We ran PW91 on a sheet of GeBi2Te4 and found that its E_vac − E_CBM is 4.18 eV.
When a freestanding sheet of Te2W is calculated with r²SCAN, the E_vac − E_CBM is 3.74 eV.